Crystal; Symmetry; Theory; Remark; ΔH_mix relative to YSc3N4 (Pmmm) and YAl3N4 (Pmmm) [meV per atom]
AlN4Sc2Y; Pmm2; r²SCAN+rVV10; doubtful: the cell and its end members may not have kept one structure; 75.54